DFT results

r2SCAN+rVV10 shifted to the HSE06 gap run on BaGa₂SiSe₆ (P1, #1) finished: threshold energy for direct absorption of 1 per micrometer = 3.41 eV, calculated offset of the absorption onset above the band gap = 0.37 eV, threshold energy for direct absorption of 10 per micrometer = 3.65 eV, direct absorption coefficient at 589 nm = 0.00 per μm, theoretical maximum power conversion efficiency of a 0.5 μm thick solar cell from direct absorption = 1.7 %
r²SCAN run on Sr₂PdCu₃Sb₄ (P-4m2, #115) finished: position of the reflectivity dip = 610 nm, reflectance at the local minimum of the reflection spectrum = 34 %